At the PET-OMat-S (machine-learned potential) level, V2CoRu (space group P4/mmm, No. 123) shows a mixing energy relative to VRu and VCo in the Pm-3m structure of 10.77 meV per atom.